Calculated properties

According to hybrid DFT (HSE06), (NH3)2·H2O (P21/c, No. 14) has a calculated minimum direct energy gap of 6.29 eV and a calculated band gap with SOC of 6.29 eV.
According to hybrid DFT (HSE06), K2MgPuS4 (P2/m, No. 10) has a calculated minimum direct energy gap of 1.78 eV.
According to r²SCAN+rVV10, C17H14N4S (P21, No. 4) has a calculated minimum direct energy gap of 2.16 eV.
According to hybrid DFT (HSE06), SrCdZnO3 (P21/m) has a calculated minimum direct energy gap of 2.65 eV and a calculated band gap with SOC of 2.65 eV.